A Cl atom (bonded to 3 Pd of the surface) of the adsorbed product of the step WCl5 → WCl4* + Cl* on bare Pd(111) (coverage 0.95 per nm²) was studied in r2SCAN ΔSCF on r2SCAN+rVV10 geometries (remark: not checked against measurements; the product may have lower forms), where its Cl 2p3/2 BE shift (after adding the work function of the surface without adsorbates, reference: Cl attached to H in HCl vapor) equals -4.15 eV, its Cl 2p3/2 BE shift, initial-state part (adsorbate-free surface WF added, reference: Cl bonded to H in gas-phase HCl) equals 0.60 eV and its Cl 2p3/2 BE shift due to final-state effects, referenced to Cl bound to H in HCl vapor (WF of the adsorbate-free surface added to the BE) equals -4.75 eV.